BaZnOSe (space group P3m1)
functional: r²SCAN shifted to the HSE06 gap
photon energy hν at the 1 per micron onset of direct absorption: 2.97 eV
computed onset–gap separation (E_onset − E_gap): 0.02 eV
photon energy hν at the 10 per micron onset of direct absorption: 3.64 eV
α at 589 nm (direct transitions only): 0.00 per μm
ideal solar cell efficiency for a 0.5 μm thick absorber with direct absorption only: 4.9 %

Na3Pa2TiSe6 (space group C2/m)
functional: r²SCAN
magnetic moment per atom: 0.0 Bohr magnetons per atom

Mg3As2 (space group Ia-3)
functional: r²SCAN shifted to the HSE06 gap
α at 589 nm (direct transitions only): 0.00 per μm
ideal solar cell efficiency for a 0.5 μm thick absorber with direct absorption only: 12.1 %

KTlMgBr6 (space group P-31c)
functional: r²SCAN+rVV10
atomic volume: 33 Å^3/atom

BaCaTe2 (space group C2/m)
functional: r²SCAN+rVV10
valence-band hole effective mass at an angle of 11° to the reciprocal axis c*: 0.46 m0
b-axis hole effective mass: 0.76 m0
effective mass of holes at 11° to the a-axis: 0.77 m0

IrIn3 (space group Pnma)
functional: r²SCAN
shortest Ir–In bond length: 2.76 Å

La2Cu3Zn4Ga (space group P-4m2)
functional: r²SCAN
atomic volume: 19 Å^3/atom

K3SbSe3S (space group R3c)
functional: r²SCAN+rVV10
mean Bader effective charge Q_B of K: 0.81 e
mean Bader effective charge Q_B of Sb: 1.30 e
mean Bader effective charge Q_B of Se: -0.91 e
mean Bader effective charge Q_B of S: -1.00 e

C5H4BrNO (space group Pna21)
functional: r²SCAN+rVV10
electron m* (∥ c): 3.7 m0
electron effective mass along [100]: 4.1 m0
m_e* along b: 41 m0

C7H9N (space group C2/c)
functional: r²SCAN+rVV10 shifted to the HSE06 gap
photon energy hν at the 1 per micron onset of direct absorption: 4.94 eV
computed onset–gap separation (E_onset − E_gap): 0.22 eV
photon energy hν at the 10 per micron onset of direct absorption: 5.00 eV
α at 589 nm (direct transitions only): 0.00 per μm
ideal solar cell efficiency for a 0.5 μm thick absorber with direct absorption only: 0.0 %

La3Zn2Al4 (space group C2/m)
functional: r²SCAN
remark: metallic, and in good metals electrons carry most of the heat
B/G: 1.43
longitudinal acoustic velocity: 4.85 km/s
transverse elastic wave velocity v_t: 2.91 km/s
average sound velocity: 3.22 km/s
T_D: 331 K
minimum lattice thermal conductivity: 0.71 W m-1 K-1

Cs3Cu2NpCl9 (space group P-3m1)
functional: r²SCAN+U+rVV10
hull distance: 39 meV/atom
density ρ: 4.27 g/cm³
E_form (SOC): -1.864 eV per atom

Mo3Se4S2 (space group P3m1)
functional: r²SCAN with spin–orbit coupling
spin-splitting energy ΔE (VB): 0.00 meV
conduction-electron spin splitting: 3 meV

Pd4AuSb (space group C2/m)
functional: r²SCAN
CIE L*: 81
CIE a*: 1
CIE 1976 b* coordinate: 7
CIELAB chroma: 7

Sr2AlOsO6 (space group Fm-3m)
functional: r²SCAN with spin–orbit coupling
magneto-crystalline anisotropy energy density K_MCA: 4.76 MJ/m³
magnetic anisotropy energy (MAE): 3.4 meV per magnetic atom

AgAuCl6 (space group C2/m)
functional: HSE06
computed smallest direct gap: 1.79 eV
computed E_g^SOC: 1.78 eV
computed minimum direct band gap with spin-orbit coupling: 1.78 eV

Ti2AuAl2 (space group P4/mbm)
functional: r²SCAN
Ti 3d partial density of states at the Fermi level per eV per Ti atom: 0.64
Au 5d partial density of states at the Fermi level per eV per Au atom: 0.054
Al 3p partial density of states at the Fermi level per eV per Al atom: 0.11

Bi11Co2O20 (space group P1)
functional: r²SCAN+U
E_f: -1.3 eV per atom

HfZrAgAu (space group P4mm)
functional: r²SCAN
average QTAIM atomic volume of Hf: 17.5 Å^3
average QTAIM atomic volume of Zr: 17.2 Å^3
average QTAIM atomic volume of Ag: 20.0 Å^3
average QTAIM atomic volume of Au: 23.0 Å^3

C26H22Ag2F14O4S2 (space group P-1)
functional: r²SCAN+rVV10
mean Bader effective charge Q_B of Ag: 0.58 e
mean Bader effective charge Q_B of H: 0.05 e
mean Bader effective charge Q_B of C: 0.46 e
mean Bader effective charge Q_B of O: -1.22 e
mean Bader effective charge Q_B of S: 0.01 e
mean Bader effective charge Q_B of F: -0.67 e

SrBiO2F (space group P2_1/m)
functional: r²SCAN
r2SCAN E_g w/o SOC: 3.16 eV

Na2Li2NiF6 (space group P-31m)
functional: r²SCAN+U
electric field gradient V_zz at Na: -0.98 ×10²¹ V/m²
(V_xx − V_yy)/V_zz at the Na site: 0.00
modulus of the sodium nuclear quadrupole coupling e²Qq/h: 2.46 MHz
highest Na NQR frequency: 1.23 MHz
electric field gradient V_zz at Li: 0.086 ×10²¹ V/m²
(V_xx − V_yy)/V_zz at the Li site: 0.00

Sr2SiSe2S2 (space group P2_1/m)
functional: r²SCAN+rVV10
shear elastic modulus: 21.5 GPa
Young's modulus: 54.9 GPa
Poisson ratio: 0.27
density ρ: 3.95 g/cm³
hydrostatic bulk modulus: 40.3 GPa
universal anisotropy index (5G_V/G_R + K_V/K_R − 6): 0.87

YZr2Ga9 (space group P4/mmm)
functional: r²SCAN
worst-axis ρ_0λ: 13.5 ×10⁻¹⁶ Ω m²